Calculated properties

- GeSiO4 (0 1 0) surface in Cmmm, slab thickness = 12.4 Å: GGA-PBE surface energy γ 0.89 J/m2
- Ga2BAs3 (1 0 0) surface in Imm2, slab thickness = 5.7 Å: PET-OMat-S (machine-learned potential) surface energy γ 0.60 J/m2
- LiCuS2 (1 0 0) surface in Pnnm, slab thickness = 11.7 Å: PBE+D3(BJ) (remark: doubtful: it includes the strain energy of another functional's geometry) surface energy γ 0.57 J/m2
- NaAlSi (1 0 0) surface in P4/nmm, slab thickness = 10.2 Å: LDA surface energy γ 0.75 J/m2
- AlBN2 (11-20) surface in R3m, slab thickness = 11.4 Å: PET-MAD-S 1.6 (machine-learned potential) (remark: doubtful: the cells may differ in a second way, such as a distortion that only some of them made, so their differences needn't come from the stated change) surface energy γ 0.26 J/m2
- MgPbSSe (11-20) surface in R3m, slab thickness = 8.1 Å: LDA (remark: doubtful: it includes the strain energy of another functional's geometry) surface energy γ 0.63 J/m2
- Cd3SeTe2 in Imm2, (100) surface, 6.8 Å film: GGA-PBEsol surface energy γ 0.31 J/m2
- rock-salt SnTe in Fm-3m, (001) surface, 18.9 Å film: LDA (remark: doubtful: it includes the strain energy of another functional's geometry) surface energy γ 0.30 J/m2
- Fe2AlB2 MAB phase (1 0 0) surface, slab thickness = 5.8 Å: LDA (remark: doubtful: it includes the strain energy of another functional's geometry) surface energy γ 3.46 J/m2
- HfZrO4 (0 1 0) surface in Pc, slab thickness = 15.7 Å: GGA-PBEsol surface energy γ 1.51 J/m2
- Al4P3As (11-20) surface in R3m, slab thickness = 5.9 Å: GGA-PBE surface energy γ 0.88 J/m2
- NaLaTi2O6 in I-42m, (100) surface, 10.9 Å film: PBEsol+U (remark: doubtful: it includes the strain energy of another functional's geometry) surface energy γ 1.26 J/m2